First-principles data

monoclinic ZrCl₄ (No. 13), scheme: MBD-FI, parts: chains by the tool for HSE06 with many-body dispersion -> binding energy Eb between chains in HSE06 without van der Waals corrections -24 meV/Å